The (110) surface of Cd3HgSe4 [Pmn21] (11.3 Å film) was studied in vdW-DF2, where its ionization potential equals 5.9 eV. A S_Se center (3-fold site) in a sheet of SbSe₂ (1 out of 48) was studied in r²SCAN, where its ionization potential equals 5.2 eV. an ordered Cd₀.₆Hg₀.₄Te(100) slab [Imm2, #44] (4.6 Å thin film) was studied in GGA-PBEsol, where its ionization potential equals 5.2 eV. A two-dimensional structure of ClH₂La was studied in vdW-DF2, where its ionization potential equals 6.8 eV. The (11-20) surface of RbZnP [P63/mmc] (8.1 Å film) was studied in LDA, where its ionization potential equals 3.5 eV. an As₂La₃P(010) slab [Immm, #71] (12.1 Å thin film) was studied in r²SCAN, where its ionization potential equals 3.8 eV. Within optB88-vdW, a CGe₆Si(010) slab [Cm, #8] (7.5 Å thin film) is found to have an ionization potential of 4.4 eV. Within BLYP, the (100) surface of Mg2Zn3S4Se [Imm2] (7.8 Å film) is found to have an ionization potential of 5.8 eV. an ordered CdS₀.₂Se₀.₈(100) slab [Immm, #71] (3.9 Å thin film) was studied in r²SCAN, where its ionization potential equals 5.8 eV. A two-dimensional structure of Hf₃S₄Se₂ [P31m, #157] (4 layers thick) was studied in r2SCAN+D3(BJ) (remark: doubtful), where its ionization potential equals 6.3 eV. Within r²SCAN, a Ga₂Ge₂O₇(010) slab [P2₁/c, #14] (9.7 Å thin film) is found to have an ionization potential of 8.1 eV. Within WC, a (110) thin film of BaPdS₂ (around 11 angstroms thick, outermost barium swapped out for calcium) is found to have an ionization potential of 4.2 eV. Within HSE06, the (110) surface of Rb2VF2Cl4 [C2/m] (16.8 Å film) is found to have an ionization potential of 7.6 eV. Within r2SCAN+D3(BJ)-ATM, the (100) surface of Cd5S3Te2 [Imm2] (8.6 Å film) is found to have an ionization potential of 5.9 eV. Within r²SCAN, an Al₂GaP₃(110) slab [Cmc2₁, #36] (7.6 Å thin film) is found to have an ionization potential of 6.0 eV. a CaCl₂I₂Rb₂(100) slab [I4/mmm, #139] (10.6 Å thin film) was studied in HSEsol, where its ionization potential equals 6.3 eV.